Calculated properties

HSE06 hybrid DFT predicts that an Al₂BaN₄O₄Si₃(110) slab (Cmc2₁) (terminated by Ba over N, from the bulk band edges) has a conduction band minimum below the vacuum level of 0.49 eV.
r2SCAN+rVV10 predicts that a Ba₃GaSb₃(110) slab (Pnma) (terminated by Ba over Sb, Ba (out of BaSb), Sb (out of BaSb), Ga, Ba, Sb, Ba, Sb, Ba, Sb and Ga, from the bulk band edges) has an ionization potential (IP) of 3.22 eV.